Simulation summary

Crystal, Symmetry, Case, Theory, Remark, Formation energy E_f [eV]
orthorhombic CaMg₂MnSe₄, "Fmmm, #69", "neutral missing Mn atom (VMn), 32-atom supercell, elemental reference states", DFT-HSE06, doubtful: it includes the strain energy of another functional's geometry, 3.83
ScPdAuZn, F-43m, "neutral Sc-on-Pd antisite, 32-atom cell, from the pure elements", DFT-PBEsol, -, 1.38
monoclinic CNSc₄Se₂, "P2/m, #10", "neutral missing C atom (VC), 32-atom supercell, elemental reference states", DFT-HSE06, doubtful: it includes the strain energy of another functional's geometry, 2.44
tetragonal Cr₂FeGaN, "P4/mmm, #123", "neutral Fe-on-Cr antisite (FeCr), 30-atom supercell, elemental reference states", r2SCAN+rVV10, -, 0.30
rhombohedral KScSe₂, "R-3m, #166", "neutral Se self-interstitial (Seᵢ), 28-atom supercell, elemental reference states", DFT-r2SCAN, -, 1.95
monoclinic Cd₄Hg₂Se₅Te, "Cm, #8", "neutral missing Hg atom (VHg) (next to 3 Se and 1 Te), 36-atom supercell, elemental reference states", DFT-r2SCAN, doubtful, 2.15
tetragonal GaGe₂Sb, "I-42d, #122", "neutral Li at an interstitial site (Liᵢ), 32-atom supercell, elemental reference states", DFT-PBEsol, -, -0.20
tetragonal Al₂Mg₆Sr, "P4/mmm, #123", "neutral missing Mg atom (VMg) (site 1 of 3), 72-atom supercell, elemental reference states", DFT-PBEsol, -, 0.98
rhombohedral Ga₂Mg₂Pt₃, "R-3m, #166", "neutral C at an interstitial site (Cᵢ), 28-atom supercell, elemental reference states", DFT-PBEsol, -, 3.62
hexagonal Ca₅HP₃, "P6₃/mcm, #193", "neutral Ca self-interstitial (Caᵢ), 36-atom supercell, elemental reference states", DFT (LDA), doubtful: it includes the strain energy of another functional's geometry, 2.07
PdPtSeTe₃, -, "neutral missing Se atom (VSe) in a sheet, 24-atom supercell, elemental reference states", r2SCAN+rVV10, doubtful, 0.71
Ba4Ni, Fdd2, "neutral H interstitial, 30-atom cell, Ni-rich", PET-OMat-S (machine-learned potential), -, -0.53